DFT results

At the DFT-PBEsol level, the (0 1 0) face of orthorhombic Sn2Si3C4Ge in No. 44 (3.4 Å film) shows a surface energy γ of 0.86 J/m^2.
According to BEEF-vdW, the (100) surface of TaW5 in C2/m (4.8 Å film) (remark: doubtful: it includes the strain energy of another functional's geometry) has a surface energy γ of 4.37 J/m^2.
At the DFT-PBEsol level, the (1 0 0) face of orthorhombic Zn2CdTe3 in No. 36 (6.6 Å film) shows a surface energy γ of 0.29 J/m^2.
At the BLYP level, the (10-10) face of rhombohedral InNi2La in No. 166 (7.7 Å film) (remark: doubtful: it includes the strain energy of another functional's geometry) shows a surface energy γ of 0.72 J/m^2.
According to DFT-PBEsol, the (1 0 0) face of tetragonal PtCoSr2O6 in No. 87 (5.2 Å film) has a surface energy γ of 0.81 J/m^2.
At the DFT-r2SCAN level, the (1 0 0) face of tetragonal TiGeO4 in No. 119 (9.3 Å film) shows a surface energy γ of 1.06 J/m^2.
According to DFT-HSE06, the (1 0 1) face of tetragonal GaRhSr in No. 129 (7.5 Å film) (remark: doubtful: it includes the strain energy of another functional's geometry) has a surface energy γ of 0.99 J/m^2.
According to r2SCAN+rVV10+SOC, the (0 1 0) face of orthorhombic AlLa2Si in No. 26 (18.2 Å film) has a surface energy γ of 1.29 J/m^2.
According to DFT-HSE06, the (010) surface of MgCdZnSe3 in Imm2 (6.2 Å film) has a surface energy γ of 0.41 J/m^2.
According to MS-B86bl, the (010) surface of FrRbCu2Te2 in Cm (8.7 Å film) (remark: doubtful: it includes the strain energy of another functional's geometry) has a surface energy γ of 0.28 J/m^2.
According to DFT-r2SCAN, the (0 1 0) face of monoclinic Sn2CaRb2Se4 in No. 12 (6.2 Å film) (remark: doubtful: the cell's symmetry or starting geometry may have kept it from a lower structure) has a surface energy γ of 0.38 J/m^2.
At the HSEsol level, the (1 0 0) face of monoclinic V2O3 in No. 12 (19.9 Å film) (remark: doubtful: it includes the strain energy of another functional's geometry) shows a surface energy γ of 1.74 J/m^2.